Simulation summary

formula & symmetry & system & functional & remark & result \\
\hline
RhPt$_{2}$Ga$_{2}$ & P-3m1, No. 164 & (10-11) surface plane, 8.8 Å film & DFT (r2SCAN) & - & mean nearest-neighbour distance 2.468 Å; distance between the top and bottom atomic planes of the slab 7.078 Å; shortest interatomic distance d$_{min}$ 2.426 Å \\
Cd3ZnS3Se & Cm & (010) surface, 4.1 Å film & HISS & - & electron affinity χ 3.27 eV \\
Zr2Ta2WC5 & Cm & neutral Zr vacancy (site 2 of 2), 30-atom cell & optB88-vdW & - & average DOS within approximately ±0.4 eV of the Fermi level 0.259 states/eV per atom \\
IrNi$_{5}$Zn$_{6}$ & Cmmm, No. 65 & - & DFT (LDA) & - & average DOS within approximately ±0.4 eV of the Fermi level 0.389 states/eV per atom \\
trigonal Na$_{3}$InCl$_{6}$ & - & (0001) surface plane, 18.5 Å film & HSE12s & - & E$_{vac}$ − E$_{VBM}$ 9.40 eV \\
ordered HfS$_{0.5}$Te$_{1.5}$ & Pm, No. 6 & Sb dopant on a Te site (Sb$_{Te}$) (site 2 of 3), 1 in 12 & DFT (LDA) & - & average DOS within approximately ±0.4 eV of the Fermi level 0.299 states/eV per atom \\
CaRh2Si2 & I4/mmm & Ge substituting for Si, 1 in 10 & PET-MAD-S 1.6 (machine-learned potential) & - & substitution energy 0.43 eV \\
ordered PbS$_{0.8}$Te$_{0.2}$ & Immm, No. 71 & (001) surface plane, 10.6 Å film & DFT (PBEsol) & - & work function 4.45 eV \\
ordered GaAs$_{0.5}$Sb$_{0.5}$ & P2$_{1}$, No. 4 & (100) surface plane, 7.6 Å film & BEEF-vdW & doubtful: it includes the strain energy of another functional's geometry & surface energy per unit area 0.28 J/m^2 \\
UPtGa & P-62m, No. 189 & - & DFT (r2SCAN) & - & formation enthalpy -0.85 eV per atom \\
SnSi$_{4}$C$_{2}$Ge$_{3}$ & Imm2, No. 44 & - & r2SCAN+D3(BJ) & doubtful & average DOS within approximately ±0.2 eV of the Fermi level 0.116 states/eV per atom \\
NbPtGe & Pnma, No. 62 & (001) surface plane, 7.5 Å film & r2SCAN+SOC & doubtful: it includes the strain energy of another functional's geometry & surface energy per unit area 1.86 J/m^2 \\
SrMg2Pt & Cmcm & - & DFT (PBEsol) & - & lowest zone-center optical phonon frequency (negative if imaginary) 54.30 cm^-1 \\
Mg$_{3}$RuZn$_{8}$ & P3m1, No. 156 & Sn dopant on a Mg site (Sn$_{Mg}$) (next to 1 Mg, 3 Ru and 12 Zn), 1 in 9 & DFT (r2SCAN) & - & a 5.074 Å; c-axis lattice parameter 8.121 Å; mean distance between the dopant and its 16 nearest neighbours 2.986 Å; lattice volume change on a per-atom basis 0.890 % \\
roquesite (CuInS$_{2}$) & - & P dopant on an In site (P$_{In}$), 1 in 8 & rev-vdW-DF2 & - & theoretical ε(lowest unoccupied) − ε(highest occupied) 0.175 eV \\
Si$_{7}$C & I-42m, No. 121 & - & r2SCAN+rVV10 & - & formation enthalpy 0.08 eV per atom \\
Cs$_{4}$CrSe$_{4}$ & I-42m, No. 121 & - & hybrid DFT (HSE06) & - & theoretical energy gap 1.94 eV \\
ZrTa$_{2}$WC$_{4}$ & I-4m2, No. 119 & - & DFT (PBEsol) & without LO-TO splitting & ω$_{max}$(Γ) 674 cm^-1 \\
YScCS & R3m, No. 160 & - & DFT (PBEsol) & - & K$_{0}$ 120 GPa \\
NaAg$_{2}$Cl$_{3}$ & I4/mmm, No. 139 & (001) surface plane, 16.4 Å film & DFT (PBEsol) & - & theoretical energy gap 1.15 eV \\
NbMo2CrN4 & P3m1 & V substituting for Nb, 1 in 4 & DFT (PBEsol) & - & average DOS within approximately ±0.4 eV of the Fermi level 0.513 states/eV per atom \\
Mg$_{7}$Au & Fm-3m, No. 225 & neutral O interstitial (O$_{i}$), 64-atom cell, Au-rich & DFT (LDA) & doubtful & formation energy -5.42 eV \\
Ba2BiSbO6 & C2/m & (010) surface, 12.0 Å film & r2SCAN+D4 & - & E$_{vac}$ − E$_{VBM}$ 5.22 eV \\
ordered InAs$_{0.375}$Sb$_{0.625}$ & R3m, No. 160 & neutral vacant In site (Vac$_{In}$) (site 6 of 8), 48-atom cell & DFT (r2SCAN) & doubtful & net μ$_{spin}$ per cell 0.376 Bohr magnetons; highest spin magnetic moment among all atomic sites 0.060 Bohr magnetons \\
Ti3Pt4Si4 & C2/m & - & PBEsol+DMFT & - & long-time d-shell moment in the paramagnet (maximum over sites) 0.359 Bohr magnetons; largest instantaneous d-shell magnetic moment 1.663 Bohr magnetons \\
ScCoNiGe$_{2}$ & I-4m2, No. 119 & - & DFT (PBEsol) & - & second-order elastic constant C$_{13}$ 121.5 GPa; second-order elastic constant C$_{33}$ 238.2 GPa; second-order elastic constant C$_{44}$ 64.97 GPa; highest spin magnetic moment among all atomic sites 0.589 Bohr magnetons; ν$_{VRH}$ 0.323; polycrystalline longitudinal elastic wave velocity v$_{l}$ 5.497 km/s \\
SnPb$_{2}$CdS$_{4}$ & P4/mmm, No. 123 & - & BLYP & doubtful: the cell and its end members may not have kept one structure & mixing energy relative to Sn$_{3}$CdS$_{4}$ and Pb$_{3}$CdS$_{4}$ in the Pm-3m structure 1.773 meV/atom \\
Y$_{3}$Cu$_{8}$Ga & Cm, No. 8 & - & DFT (r2SCAN) & - & a 8.853 Å; cell length b 5.114 Å; c-axis lattice parameter 8.900 Å \\
FrCuCl$_{3}$ & C2/c, No. 15 & - & hybrid DFT (HSE06) & doubtful & theoretical largest spacing between adjacent energy levels near the Fermi level 2.769 eV \\
Cs$_{2}$IrClBr$_{5}$ & I4mm, No. 107 & (100) surface plane, 14.7 Å film & DFT (LDA) & - & work function 6.01 eV \\
RbNaCdTeSe & Ama2, No. 40 & - & DFT (PBEsol) & - & density ρ 4.404 g/cc; mean nearest-neighbour distance 2.957 Å; a 6.592 Å; cell length b 14.71 Å; c-axis lattice parameter 6.648 Å; average distance from Te to its 4 nearest neighbors 2.979 Å \\
YPd2Sn & Fm-3m & (110) surface, 4.7 Å film & hybrid DFT (HSE06) & doubtful: it includes the strain energy of another functional's geometry & surface energy per unit area 0.99 J/m^2 \\